Computed values

4H-SiC (P6<sub>3</sub>mc), Mn interstitial (Mn<sub>i</sub>), 4H polytype, +1 charge state, free-carrier scattering neglected, directionally averaged
functional: PBEsol (partly with r²SCAN force constants) + T-matrix and Boltzmann transport
remark: the same calculation in r2SCAN missed its lab check on dopants that give free carriers; the defect's scattering is probably a little low
lattice thermal conductivity (LTC) with 1 × 10^17 defects/cm^3 at T = 300 K: 425 W/(m K)
κ<sub>lat</sub>(300 K) at a defect concentration of 1×10¹⁸ cm⁻³: 418 W/(m K)
κ<sub>lat</sub>(300 K) at a defect concentration of 1×10¹⁹ cm⁻³: 369 W/(m K)
lattice thermal conductivity at 300 K for a defect concentration of 1 × 10²⁰ cm⁻³: 211 W/(m K)
κ<sub>L</sub> at 300 K with 1 × 10²¹ defects/cm³: 81.6 W/(m K)